{"formula": "Cd2 Mg1 O6 Te1", "sg": "#146", "xc": "HSE06", "calculated E_g (direct) [eV]": 3.23, "ρ [g/cc]": 6.39, "decomposition energy ΔE_d (compound minus competing phases) [meV/atom]": 19}
{"formula": "Bi1 Cu2 S4 Y1", "sg": "#10", "xc": "HSE06", "calculated E_g (direct) [eV]": 1.47}
{"formula": "F6 Rb3 Y1", "sg": "#225", "xc": "HSE06", "calculated E_g (direct) [eV]": 7.93}
{"formula": "Br4 Cl1 La1 O4", "sg": "#1", "xc": "HSE06", "calculated E_g (direct) [eV]": 2.36}
{"formula": "NaO2H", "sg": "P21", "xc": "HSE06", "calculated E_g (direct) [eV]": 5.07, "ρ [g/cc]": 2.31}
{"formula": "Be1 Na1 O4 P1", "sg": "#7", "xc": "r2SCAN+rVV10", "calculated E_g (direct) [eV]": 5.21}
{"formula": "GeClF", "sg": "P21", "xc": "HSE06", "calculated E_g (direct) [eV]": 4.88}
{"formula": "Au1 Br2 Cl1 Cs1", "sg": "#139", "xc": "HSE06", "calculated E_g (direct) [eV]": 0.80}
{"formula": "Ba4 O1 P2", "sg": "#107", "xc": "HSE06", "calculated E_g (direct) [eV]": 1.27}
{"formula": "Na2 O2", "sg": "#127", "xc": "HSE06", "calculated E_g (direct) [eV]": 3.98}
{"formula": "La1 O3 Rh1", "sg": "#62", "xc": "HSE06", "calculated E_g (direct) [eV]": 2.13, "expt.": "band gap 1.35 eV"}
{"formula": "cubic perovskite CaSnO₃", "xc": "r2SCAN", "calculated E_g (direct) [eV]": 3.62}
{"formula": "F12 K2 O1 Zr3", "sg": "#166", "xc": "HSE06", "calculated E_g (direct) [eV]": 7.66}
{"formula": "Al4 K3 Te8 Tl1", "sg": "#9", "xc": "HSE06", "calculated E_g (direct) [eV]": 2.62}
{"formula": "Ca3 O6 W1", "sg": "#146", "xc": "r2SCAN", "calculated E_g (direct) [eV]": 3.98}
{"formula": "Bi2 La4 S9", "sg": "#62", "xc": "HSE06", "calculated E_g (direct) [eV]": 1.70}